Calculations on NbW2S3Te2Se (space group #8) with HSEsol (remark: doubtful: it includes the strain energy of another functional's geometry) yield a mixing enthalpy with respect to Cm NbW2S3Te3 and Cm NbW2S3Se3 of 6.110 meV atom⁻¹. With PET-MAD-S 1.6 (machine-learned potential), we obtain for the (110) surface of YScGe2 (space group Pmc21) (9.4 Å film) a surface formation energy of 1.41 J/m^2.